First-principles data

Q: What does DFT (PBEsol) give for Sn substituting for Al in InAlP2 [P-4m2] (1 in 8)?
A: The substitution energy is 1.97 eV.

Task: estimate the PET-OMat-S (machine-learned potential) result for tin at the lead position in trigonal MoPb2 [P3112, no. 151] (1 in 18).
Answer: substitution energy -0.75 eV

Task: estimate the MACE-MPA-0 (machine-learned potential) result for arsenic at the selenium position (site 1 of 3) in trigonal Ga3InSSe3 [P3m1, no. 156] (1 in 12) (remark: doubtful: it includes the strain energy of another functional's geometry).
Answer: substitution energy 1.60 eV

Q: What does DFT (PBEsol) give for arsenic at the carbon position (next to 1 Si) in rhombohedral C2SiZr [R3m, no. 160] (under +3.6% of biaxial strain in the (0001) plane (on the ordered crystal's own axes), 1 in 14)?
A: The substitution energy is 1.38 eV.

Task: estimate the DFT (PBEsol) result for mercury at the gallium position in hexagonal CuGa2InO4 [P-6m2, no. 187] (1 in 8).
Answer: substitution energy 5.67 eV

Q: What does PET-OMat-S+D3(BJ) (machine-learned potential) give for antimony at the tungsten position (site 2 of 4) in trigonal Se5Te3W4 [P3m1, no. 156] (1 in 12)?
A: The substitution energy is 3.17 eV.

Q: What does DFT (PBE) give for Ba substituting for Cs in Cs [P63/mmc] (1 in 36)?
A: The substitution energy is 0.61 eV.

Task: estimate the DFT (PBEsol) result for niobium at the molybdenum position in tetragonal GeMoSi [I4mm, no. 107] (1 in 9).
Answer: substitution energy -0.11 eV

Task: estimate the r2SCAN meta-GGA result for antimony at the lead position (site 6 of 6) in trigonal Pb6SSe3Te2 [P3m1, no. 156] (1 in 18).
Answer: substitution energy 1.84 eV

Q: What does DFT (PBE) give for cadmium at the gallium position in monoclinic Al3As2GaPSb [Pm, no. 6] (1 in 4)?
A: The substitution energy is 0.89 eV.

Q: What does DFT (PBE) give for nitrogen at the oxygen position (next to 2 Zr) in tetragonal Ba2O6TiZr [P4mm, no. 99] (1 in 24)?
A: The substitution energy is 5.56 eV.

Task: estimate the DFT (PBE) result for lead at the titanium position (next to 1 C and 5 N) in tetragonal CHf2N7Ti6 [I4/mmm, no. 139] (1 in 12) (remark: doubtful: it includes the strain energy of another functional's geometry).
Answer: substitution energy 8.57 eV

Q: What does DFT (PBEsol) give for Pb substituting for In in Ti2InN [P63/mmc] (1 in 8)?
A: The substitution energy is 0.65 eV.

Task: estimate the PET-OMat-S (machine-learned potential) result for Ni substituting for Ru in RuB2 [Pmmn] (1 in 8).
Answer: substitution energy 1.27 eV

Task: estimate the optB88-vdW result for titanium at the bismuth position (site 1 of 2) in rhombohedral AlBi2GaO6 [R3, no. 146] (1 in 8) (remark: doubtful: it includes the strain energy of another functional's geometry).
Answer: substitution energy -3.10 eV

Q: What does SevenNet-l3i5 (machine-learned potential) give for lanthanum at the barium position in cubic BaRh2 [Fd-3m, no. 227] (1 in 8)?
A: The substitution energy is -1.58 eV.

Task: estimate the DFT (PBE) result for Pb substituting for In in ScInAl2N4 [I-4] (under -1% of biaxial strain in the (001) plane, 1 in 4) (remark: doubtful: it includes the strain energy of another functional's geometry).
Answer: substitution energy 2.40 eV

Q: What does r2SCAN meta-GGA give for lead at the gallium position in monoclinic Al3As2GaP2 [Pm, no. 6] (1 in 4)?
A: The substitution energy is 1.86 eV.

Task: estimate the PET-OMat-S+D3(BJ) (machine-learned potential) result for gold at the zinc position in orthorhombic GeMgO4Zn [Imma, no. 74] (1 in 4).
Answer: substitution energy 4.84 eV

Q: What does DFT (PBEsol) give for zinc at the cobalt position (next to 2 Co, 2 Pt and 6 Si) in monoclinic Co2PdPtSi4 [Pm, no. 6] (1 in 8)?
A: The substitution energy is 2.09 eV.

Q: What does PET-OMat-S (machine-learned potential) give for Hg substituting for Na (site 3 of 3) in Na3BiO4 [P2/c] (1 in 12)?
A: The substitution energy is 2.67 eV.

Task: estimate the DFT (PBEsol) result for magnesium at the indium position in rhombohedral InN2Sc [R-3m, no. 166] (under +1.6% of biaxial strain in the (0001) plane ({111} on the underlying cubic axes), 1 in 7).
Answer: substitution energy -0.97 eV

Task: estimate the r2SCAN meta-GGA result for chlorine at the carbon position in trigonal CHf2N2Ti [P3m1, no. 156] (1 in 4) (remark: doubtful).
Answer: substitution energy 2.41 eV

Q: What does DFT-LDA give for selenium at the sulfur position (3-fold site) in rhombohedral S3Sb2 [R-3m, no. 166] (1 in 21) (remark: doubtful: it includes the strain energy of another functional's geometry)?
A: The substitution energy is 0.07 eV.